Calculated properties

formula, symmetry, case, theory, remark, result
rhombohedral Al2Ga3PSb4(11-20) surface, "R3m, rhombohedral", 4.2 Å thick, PBEsol, -, electron affinity χ 3.84 eV
monoclinic Al2AuCuTe4, "C2, monoclinic", -, PBEsol, -, reciprocal of the direction-averaged inverse hole effective mass 0.205 mₑ
Ta4WRu, P4/mmm, "(110) surface, 4.5 Å film", HSE06, -, computed VBM–CBM gap 0.00 eV
monoclinic BiMg6Sn5, "C2/m, monoclinic", "Sn-site Sb (Sb_Sn) (site 3 of 3), 1 out of 10", PET-OMat-S (machine-learned potential), doubtful: it relaxed to a cell whose proportions differ from the given one's by over 8%, substitution energy E_sub -0.17 eV
rhombohedral Ir3MoO8, "R-3, rhombohedral", "O-site Cl (Cl_O) (next to 3 Ir), 1 out of 16", LDA, -, DOS within ~0.4 eV of E_F 0.377 states/eV per atom
tetragonal CuNb8Rh7, "I4/mmm, tetragonal", intermediate pair configuration, r2SCAN, -, lattice constant a 8.007 angstrom; lattice parameter c 15.49 angstrom; d_min(Cu–Cu) 3.838 angstrom
weberite strontium pyroantimonate, -, "neutral Sb vacancy defect (Vac_Sb) (site 1 of 2), 44-atom supercell, referenced to the pure elements", vdW-DF-C09, doubtful: it includes the strain energy of another functional's geometry, E_f 13.12 eV
Pd3Sb2, Ibam, "(010) surface, 21.7 Å film", r2SCAN, -, WF 4.56 eV
monoclinic Ca2MnO6Ta, "P21/m, monoclinic", "neutral Ta vacancy defect (Vac_Ta), 40-atom supercell, referenced to the pure elements", r2SCAN, -, E_f 11.05 eV
orthorhombic NbTa2Ti5, "Fmm2, orthorhombic", "neutral Ta on the Nb site (Ta_Nb), 32 atoms/cell", HSE06, -, DOS within ~0.4 eV of E_F 0.879 states/eV per atom
CaIr2RhAl4, R-3m, "(10-10) surface, 3.6 Å film", PBEsol, -, WF 3.98 eV
orthorhombic Mg2O6PSb, "Cmcm, orthorhombic", -, MACE-MPA-0 (machine-learned potential), -, modulus of rigidity (Hill average) 34.22 GPa; VRH Young's modulus 89.79 GPa; highest phonon frequency at q = 0 for the cell used in the calculation 1099 cm-1; Poisson's ratio (Hill) 0.312; longitudinal wave speed c_L in a polycrystal 5.655 km/s; transverse wave speed c_T in a polycrystalline solid 2.956 km/s
WMn2Si, P4/mmm, "neutral W vacancy, 32-atom cell", r2SCAN, -, mean outward relaxation of the nearest neighbours around the defect -0.061 angstrom; largest displacement of a host atom 0.061 angstrom
hexagonal In3RhSn2Sr3(10-10) surface, "P-62m, hexagonal", 13.3 Å thick, HSE06, -, DOS within ~0.2 eV of E_F 0.528 states/eV per atom
Ta2WMn, Fm-3m, "(110) surface, 11.1 Å film", PBEsol, -, DOS within ~0.2 eV of E_F 0.864 states/eV per atom; degree of spin polarisation around E_F 1.94 %; largest local spin magnetic moment μ_spin 2.100 μ_B
Mg2CdZnO4, Cm, -, r2SCAN+rVV10, doubtful: it includes the strain energy of another functional's geometry, E_form -2.13 eV/atom